DFT results

With r²SCAN+D4, we obtain for the neutral hydrogen vacancy (site 3 of 4) in AgCN4H4 in #2 (40-atom cell) a total spin moment per cell of 1 μB.

Calculations on V substituting for Mo (site 2 of 3) in WMo3S2Se6 in Pm (1 in 6) with PBEsol (remark: doubtful: the moment doesn't fit the electron count, so bands are partly filled on this k-mesh) yield a total spin moment per cell of 0.656 μB and a largest atomic spin magnetic moment of 0.354 μB.

With r²SCAN+rVV10, we obtain for a neutral O vacancy (site 3 of 4) in HFeO2 in P1 (32-atom cell) a total spin moment per cell of 0.000 μB and a largest atomic spin magnetic moment of 3.951 μB.

With r²SCAN+D3(BJ), we obtain for a neutral F vacancy in RbGeFBr2 in P21/m (40-atom cell) a total spin moment per cell of 1 μB and a largest atomic spin magnetic moment of 0.377 μB.

With vdW-DF-C09, we obtain for the neutral arsenic vacancy (site 2 of 4) in InGaPAs in #160 (48-atom cell) (remark: doubtful: the moment doesn't fit the electron count, so bands are partly filled on this k-mesh) a total spin moment per cell of 0.750 μB and a largest atomic spin magnetic moment of 0.137 μB.

With BEEF-vdW, we obtain for Be substituting for Sn in 2H-SnS2 in P-3m1 (1 in 9) a total spin moment per cell of 1.998 μB and a largest atomic spin magnetic moment of 0.199 μB.

With r2SCAN, we obtain for phosphorus on the sulfur site (site 1 of 2) in GaAlS3 in #155 (1 in 24) a total spin moment per cell of 1 μB and a largest atomic spin magnetic moment of 0.385 μB.

With B1WC, we obtain for tin on the indium site (next to 2 As and 2 Te) in AgIn3As2Te2 in #115 (1 in 12) (remark: doubtful) a total spin moment per cell of 0.999 μB.

Calculations on Sb substituting for Te (site 1 of 3) in Mg2Cd2SeTe3 in R3m (1 in 12) with PBEsol (remark: doubtful: the moment doesn't fit the electron count, so bands are partly filled on this k-mesh) yield a total spin moment per cell of 0.556 μB and a largest atomic spin magnetic moment of 0.114 μB.

Calculations on Na substituting for Ca in CsCaHF2 in P4/mmm (1 in 6) with BEEF-vdW yield a total spin moment per cell of 0.998 μB and a largest atomic spin magnetic moment of 0.104 μB.

Calculations on neutral interstitial aluminum in Al8PAs5Sb2 in #6 (48-atom cell) with r2SCAN (remark: doubtful) yield a total spin moment per cell of 0.225 μB and a largest atomic spin magnetic moment of 0.018 μB.

Calculations on the neutral indium vacancy (site 1 of 2) in In2AlP3 in #4 (24-atom cell) with r2SCAN (remark: doubtful) yield a total spin moment per cell of 0.997 μB.

Calculations on a neutral sulfur-on-molybdenum antisite (site 1 of 4) in Mo2STe3 in #25 (24-atom cell) with r²SCAN+rVV10 (remark: doubtful: the moment doesn't fit the electron count, so bands are partly filled on this k-mesh) yield a total spin moment per cell of 1.371 μB and a largest atomic spin magnetic moment of 1.016 μB.

Calculations on iridium on the tungsten site in triclinic copper tungstate in #2 (1 in 4) with BEEF-vdW (remark: not the ground state; doubtful: the moment doesn't fit the electron count, so bands are partly filled on this k-mesh) yield a total spin moment per cell of 2.58 μB and a largest atomic spin magnetic moment of 0.581 μB.

Calculations on a neutral I interstitial in SrFeO6I in P312 (27-atom cell) with AM05+U (remark: not the ground state) yield a total spin moment per cell of 14 μB and a largest atomic spin magnetic moment of 4.260 μB.

With DD-RSH-CAM, we obtain for aluminum on the manganese site in Na2MnSnSe4 in #82 (1 in 4) a total spin moment per cell of 4 μB and a largest atomic spin magnetic moment of 4.629 μB.

Calculations on a neutral H interstitial in CoTcCl6 in P-31m (24-atom cell) with r²SCAN+rVV10 (remark: doubtful) yield a total spin moment per cell of 1 μB.

With LDA, we obtain for a neutral sulfur-on-manganese antisite (site 1 of 2) in graţianite (MnBi2S4) (28-atom cell) (remark: not the ground state) a total spin moment per cell of 13 μB and a largest atomic spin magnetic moment of 4.312 μB.

Calculations on N substituting for S in Pu2O2S in P-3m1 (1 in 6) with r2SCAN yield a total spin moment per cell of 59 μB and a largest atomic spin magnetic moment of 4.900 μB.

Calculations on gallium on the tin site in Rb2SnAs2 in #72 (10% Ga) with B1WC yield a total spin moment per cell of 1 μB and a largest atomic spin magnetic moment of 0.117 μB.

With rev-vdW-DF2, we obtain for the neutral tungsten vacancy (next to 6 Se) in W2MoSe2Te4 in #156 (36-atom cell) (remark: doubtful: the moment doesn't fit the electron count, so bands are partly filled on this k-mesh) a total spin moment per cell of 1.419 μB and a largest atomic spin magnetic moment of 0.265 μB.

With LDA, we obtain for boron on the zinc site in ZnN6 in #1 (1 in 4) a total spin moment per cell of 1 μB and a largest atomic spin magnetic moment of 0.571 μB.

With OFR2, we obtain for cobalt on the bismuth site in Bi2Se3O10 in #15 (1 in 4) a total spin moment per cell of 4 μB and a largest atomic spin magnetic moment of 2.880 μB.

With r2SCAN, we obtain for the neutral indium vacancy (site 2 of 3) in In3AlN4 in #31 (32-atom cell) a total spin moment per cell of 3 μB.

With r²SCAN+rVV10, we obtain for iron on the cobalt site in Nb2CoNi3 in #194 (1 in 6) (remark: doubtful) a total spin moment per cell of 26.19 μB.

With SCAN+rVV10, we obtain for arsenic on the oxygen site (next to 2 Ge and 1 Pd) in a sheet of Pd2GeO6 (1 in 30) a total spin moment per cell of 1 μB and a largest atomic spin magnetic moment of 0.299 μB.

Calculations on scandium on the neptunium site in a sheet of NpSeO5 (1 in 4) with SOGGA yield a total spin moment per cell of 0.000 μB and a largest atomic spin magnetic moment of 0.000 μB.

With PBEsol, we obtain for iridium on the tin site in kesterite CZTS (1 in 4) (remark: doubtful) a total spin moment per cell of 0.937 μB and a largest atomic spin magnetic moment of 0.346 μB.

With r²SCAN+D3(BJ), we obtain for the neutral zinc vacancy in BeZnS2 in #33 (32-atom cell) (remark: doubtful: the moment doesn't fit the electron count, so bands are partly filled on this k-mesh) a total spin moment per cell of 1.852 μB and a largest atomic spin magnetic moment of 0.221 μB.

Calculations on lead on the thallium site in KTlI2 in #166 (1 in 7) with rVV10 (remark: doubtful: the moment doesn't fit the electron count, so bands are partly filled on this k-mesh) yield a total spin moment per cell of 0.753 μB and a largest atomic spin magnetic moment of 0.313 μB.

Calculations on the neutral boron vacancy (site 2 of 3) in congolite (iron chlorine boracite) (48-atom cell) with r²SCAN+rVV10 yield a total spin moment per cell of 27 μB and a largest atomic spin magnetic moment of 3.697 μB.

With r2SCAN, we obtain for neutral interstitial scandium in CsScS2 in #166 (28-atom cell) (remark: doubtful: the moment doesn't fit the electron count, so bands are partly filled on this k-mesh) a total spin moment per cell of 2.55 μB and a largest atomic spin magnetic moment of 0.466 μB.